C7H9N [Fdd2], at 0.5 GPa by DD-r²SCANH -> theoretical energy band gap 7.06 eV
SrIn2S4 [#97] by DFT-r2SCAN -> average electron effective mass 0.30 m_0
C4H5PO4S [#2] by GW (G0W0@r²SCAN) -> theoretical energy band gap 5.11 eV
La2Pd3CuGa4 [P-4m2] by PET-OMAD-S (machine-learned potential) (remark: doubtful: it relaxed to a cell whose proportions differ from the given one's by over 8%) -> lowest Γ-point phonon frequency excluding acoustic modes (imaginary reported as negative) 34.16 cm-1
NaClF [#139], biaxially strained by -0.8% in the (110) plane by DFT-r2SCAN -> orientationally averaged effective hole mass (harmonic average) 1.688 m_0, E_strained − E_unstrained 0.413 meV per atom, ⟨σ∥⟩ (tension positive) -0.429 GPa
Ca3In3Si2TaO14 [#150] by DFT-r2SCAN (remark: doubtful) -> orientationally averaged effective hole mass (harmonic average) 4.084 m_0
TaNbMn2Ni4 [#123], uniaxially strained by +1% along [001] by DFT-PBEsol -> DOS within ~0.2 eV of EF 0.688 states/eV per atom, DOS spin polarization near EF -29.35 %, maximum spin magnetic moment on a single atom 2.086 μ_B, E_strained − E_unstrained 0.820 meV per atom, uniaxial normal stress (compression negative) 2.500 GPa
RaPtCl6 [#166] by DFT-PBEsol -> threshold energy for strong absorption (10 per micrometer) 2.313 eV, reflectance R at λ = 589 nm 23.52 %, index of refraction at 589 nm 2.864, k at 589 nm 0.224, index of refraction at 193 nm 1.878, k at 193 nm 0.353
MnFe4Pt3 [#25] by DFT-HSE06 (remark: not the ground state; doubtful: the cell isn't fully relaxed) -> volume per atom 14.3 Å³/atom
GaIn3N2Sb2 [Pm], +2.4% uniaxial strain along [001], other dimensions held by MACE-MPA-0 (machine-learned potential) (remark: doubtful: it relaxed to a cell whose proportions differ from the given one's by over 8%) -> E_strained − E_unstrained 1.706 meV per atom, uniaxial normal stress (compression negative) 0.937 GPa
Ti3SSe5 [#8], in the Sn3SSe5 lattice by HSE06+D3(BJ) -> theoretical energy band gap 0.82 eV
Mg2GdPd [#139] by DFT-PBEsol -> DOS within ~0.4 eV of EF 0.918 states/eV per atom, highest phonon frequency at q = 0 for the cell used in the calculation 263.5 cm-1, maximum spin magnetic moment on a single atom 7.174 μ_B
V2Mn [#164] by PET-OMat-S (machine-learned potential) -> volume per atom 12.3 Å³/atom
V4Mn5 [I4/mmm], +4.5% shear strain between [001] and [100] by DFT-PBEsol -> DOS within ~0.2 eV of EF 0.971 states/eV per atom, E_strained − E_unstrained 6.706 meV per atom, shear stress 4.222 GPa
InGa7Te3Se5 [#156], biaxially strained by +3% in the (0001) plane by evGW0@r²SCAN -> theoretical minimum vertical band gap 0.787 eV
Cu2ZnGeSe4 [I-4] by DFT-PBEsol -> E_f -0.34 eV atom⁻¹